GGA-PBEsol gives Rh a DOS within ~0.2 eV of E_F of 1.267 states/eV per atom, an average electron speed at the Fermi level of 6.235 10⁵ m/s, a Voigt–Reuss–Hill shear modulus of 176.0 GPa, an aggregate Young's modulus Y (VRH) of 441.0 GPa, a C11 of 473.1 GPa and a C12 of 209.4 GPa. When Rh (Fm-3m) is measured, the shear modulus is 150 GPa (298 K), the Young's modulus is 386 GPa (293 K, 99% purity), the C11 is 413 GPa (fcc, 300 K) and the C12 is 194 GPa (fcc, 300 K).

GGA-PBEsol predicts that VBiO5 [C2/c] (+0.75% biaxial strain in the (001) plane) has a minimum optical phonon frequency ω_min at the Γ point (imaginary modes negative) of 33.06 cm⁻¹.

r2SCAN+rVV10 gives TaNi2Al [Fm-3m] a V/N of 13.0 Å^3/atom.

HSE06+D3 gives LaBrI2 [Cmcm] (+1.5% biaxial strain parallel to (010)) a calculated bandgap of 3.45 eV.